Simulation summary

Al (Fm-3m), Cu-S pair (Cu on Al's site and S off-centre on a vacant Al site), 108-site supercell, 3.86 Å apart, on lattice sites 3.99 Å apart, sharing 2 host neighbours, S beside 3 Al; r²SCAN; closest S-Al contact: 2.34 Å; displacement of S from the ideal lattice site: 0.66 Å
Al3Sc (Pm-3m), S migration by the interstitial mechanism, at the highest saddle for diffusion in three dimensions, S next to 3 Al and 2 Sc; r²SCAN; closest S-Al contact: 2.12 Å; closest S-Sc contact: 2.40 Å; d(S–nearest ideal Al site): 1.50 Å; sulfur hopping distance: 2.23 Å
substitutional S on Al sites at the θ-CuAl2 (101)[010] symmetric tilt boundary, segregant areal density 1.08 nm^-2; r²SCAN (remark: a lower structure of the clean boundary exists); min. S-Al interatomic distance, d_min: 2.34 Å; min. S-Cu interatomic distance, d_min: 2.69 Å; dilation normal to the GB plane relative to the clean GB: 0.08 Å